DFT results

Crystal, Symmetry, Case, Theory, Remark, Result
GaAlSb2, P-4m2, +2.4% biaxial strain in the (001) plane, PBEsol, -, calculated lowest direct band-gap energy E_dir 0.191 eV
C₂HfSi, #160, "biaxial ε∥ = +2.4%, (0001) plane", r2SCAN, doubtful, harmonic average of the effective mass of holes over crystal directions 1.071 m₀
ordered CuIn₀.₅Ga₀.₅Te₂, #82, -, PET-OMAD-S (machine-learned potential), -, G_VRH 20.34 GPa; Hill-averaged Young's modulus 53.77 GPa; largest normal-mode wavenumber at the simulation cell's Brillouin-zone center 192.6 1/cm; mixing enthalpy with respect to I-42d CuInTe₂ and I-42d CuGaTe₂ 3.583 meV per atom; Poisson's ratio (Voigt–Reuss–Hill average) 0.322; vL (polycrystal) 3.586 km/s
Cu₂HfTa, #187, -, r2SCAN, -, volume per atom 16 Å3/atom
B2 PdCu, Pm-3m, "+3% biaxial strain in the (110) plane, other dimensions held", PBE, doubtful, density of states within about 0.2 eV of the Fermi energy 0.684 states/eV per atom; mean in-plane stress σ∥ (positive = tensile) 8.974 GPa
rock-salt caesium fluoride, -, -, HSE06, -, calculated lowest direct band-gap energy E_dir 7.528 eV
KSe₂Y, #166, constrained to the KYS₂ lattice, PBE0@PBE, -, calculated lowest direct band-gap energy E_dir 4.104 eV
cristobalite-type boron orthophosphate, #82, "(001) plane strained biaxially by +1.5%, remaining dimensions unchanged", PBEsol, -, calculated lowest direct band-gap energy E_dir 7.371 eV